DFT results

We ran PET-OMAD-S (machine-learned potential) on the (0001) surface plane of Li$_{3}$Ag (P6$_{3}$/mmc) (9.3 Å film) and found that its γ$_{surf}$ is 0.60 J/m2.
When Zn substituting for Cu in Cs2AuCuO2 (C2/m) (1 in 6) is calculated with GGA-PBE (remark: doubtful), the net magnetic moment of the simulation cell (spin only) is 0.000 μB and the maximum spin magnetic moment on a single atom is 0.000 μB.
We ran GGA-PBE on NaScZn4N4 (P2/m) (remark: doubtful: it includes the strain energy of another functional's geometry) and found that its E$_{form}$ is -0.43 eV atom⁻¹.
We ran GGA-PBEsol on the (100) surface plane of PtPdSi$_{2}$ (Pmn2$_{1}$) (7.1 Å film) and found that its calculated band gap is 0.00 eV.
When NbW$_{3}$Te$_{8}$ (Pm) is calculated with PBE+D3(BJ), the N(E) within ~0.4 eV of E$_{F}$ is 0.313 states/eV per atom.
When Li4Si2PN3 (Amm2) is calculated with GGA-PBEsol, the static dielectric constant ε$_{0}$ is 7.6.
We ran HSE03 on HfZr2S6 (P-3m1) and found that its calculated widest DOS gap near the Fermi level E$_{F}$ is 1.456 eV and its calculated E$_{gap}$ (HOMO-LUMO) is 1.456 eV.
When YIn3N4 (Pm-3m) is calculated with GGA-PBEsol, the V/N is 13.1 A^3/atom.
We ran GGA-PBEsol on the (010) surface of HfTiSi4 (Amm2) (3.6 Å film) and found that its γ$_{surf}$ is 2.25 J/m2.
We ran r²SCANh on Pb$_{3}$ZrTi$_{2}$O$_{9}$ (Cmm2) and found that its calculated widest DOS gap near the Fermi level E$_{F}$ is 3.336 eV and its calculated E$_{gap}$ (HOMO-LUMO) is 3.336 eV.
When the (11$\bar{2}$0) surface plane of TiCrCN (R3m) (7.4 Å film) is calculated with MACE-MPA-0 (machine-learned potential) (remark: not the ground state), the γ$_{surf}$ is 2.25 J/m2.
We ran GGA-PBE on an Au atom occupying a Pt lattice site in PtAgCuIn (Pmmm) (12.5% Au) and found that its a-axis lattice constant is 3.986 Å, its lattice parameter b is 3.998 Å, its length of lattice vector c is 4.197 Å, its average distance from the impurity site to the 12 nearest atoms is 2.904 Å and its ΔV/V (per-atom volumes) is 0.773 %.
When Se substituting for Cl in a sheet of AlCl3 (under +1% of biaxial strain in its plane, 4.17% Se) is calculated with HSE06@PBE, the calculated widest DOS gap near the Fermi level E$_{F}$ is 3.674 eV, the calculated E$_{gap}$ (HOMO-LUMO) is 2.345 eV, the net magnetic moment of the simulation cell (spin only) is 1 μB and the maximum spin magnetic moment on a single atom is 0.378 μB.
When the (110) surface plane of MoGeSi (I4mm) (9.3 Å film) is calculated with optB88-vdW, the electron work function is 4.41 eV.
When the (100) surface plane of TiNiSi$_{2}$ (Pmn2$_{1}$) (3.8 Å film) is calculated with SevenNet-l3i5 (machine-learned potential), the γ$_{surf}$ is 1.34 J/m2.
When Sr$_{4}$As$_{2}$O (I4/mmm) is calculated with HSE06@PBE, the calculated band gap is 1.98 eV.